DFT results

r2SCAN predicts that a substitutional Mg impurity paired with a substitutional Mg impurity in carbon (C) (Fd-3m) (in the q = -2 charge state) (remark: such values missed their lab check; one k-point can split like atoms by about 0.3 eV) has an initial-state C 1s core-level shift (CLS) in binding energy vs. pristine bulk, mean over 3 atoms 1.8 Å from the defect centre of -3.78 eV, a carbon 1s initial-state chemical shift in binding energy, referenced to the perfect lattice and averaged over the 2 atoms in the lower-valued of 2 distinct sets lying 2.6 Å from the centre of the defect of -1.65 eV, an initial-state ΔE_B(C 1s) w.r.t. perfect crystal (avg. of 3 atoms at r = 2.6 Å from defect center, higher-valued of 2 site types at this r) of -0.51 eV, an initial-state C 1s core-level shift (CLS) in binding energy vs. pristine bulk, mean over 3 atoms 2.7 Å from the defect centre of -4.79 eV, a carbon 1s initial-state chemical shift in binding energy, referenced to the perfect lattice and averaged over the 2 atoms in the lower-valued of 2 distinct sets lying 3.0 Å from the centre of the defect of -1.88 eV and an initial-state ΔE_B(C 1s) w.r.t. perfect crystal (avg. of 3 atoms at r = 3.0 Å from defect center, higher-valued of 2 site types at this r) of -0.37 eV.